DFT results

Calculations on Cu solute atom at an Zn lattice site, coherent TB on (111), in zinc selenide (ZnSe) in F-43m, no. 216 (rotation twin, q = -1) with PBEsol on r2SCAN geometries (remark: not checked against measurements) yield a segregation energy (on the site nearest the fault plane, negative if bound, from the side of the polar fault on which the guest's energy is lower) of 0.011 eV and a segregation energy (on the lowest site near the fault, negative if bound, from the side of the polar fault on which the guest's energy is lower) of 0.000 eV.

Calculations on one Cu atom adsorbed on the Ti(0001) slab with an applied equibiaxial tensile strain of 3% with r2SCAN+rVV10 (remark: this method missed its lab check on metal adatoms) yield an adsorption energy from the free atom (negative if bound) of -3.588 eV.

Calculations on a free-standing (101) film of 8 cation layers cut from polar orthorhombic (Pca21) ZrO2 (polar axis c, with 3 × (O replaced by NH) on each face per 37 Å² cell, faces named by its polarization as cut) with HSE06 on r2SCAN+rVV10 geometries (remark: not checked against measurements; the film left that phase as it relaxed, and what it became depends on the search; sensitive to the arrangement of H; the k-mesh can miss a band edge) yield an ionisation energy (polarization's positive face) of 5.15 eV, an ionisation energy (polarization's negative face) of 5.15 eV, an electron affinity (polarization's positive face) of 0.92 eV, an electron affinity (polarization's negative face) of 0.92 eV and a calculated band gap (counting any surface states) of 4.2 eV.

With transition-state theory on HSE06-D3(BJ)//r2SCAN+rVV10, we obtain for MoCl5 adsorbed on a full inhibitor layer of butylphosphonic acid (bound by BuPO3H2 + OH* → PC4H10O3* + H2O; 1.4 per nm²), less one molecule per cell, on OH-terminated a-WO$_{3}$ (4.1 OH/nm²) as a model for tungsten native oxide (cell footprint 1.46 nm², gas pressure set to 10 Pa) (remark: not checked against measurements; one patch of a glass that a learned potential made; with estimated vibrations) a log10 of the equilibrium fractional coverage by the intact molecule, ignoring reactions (400 °C) of -4.0.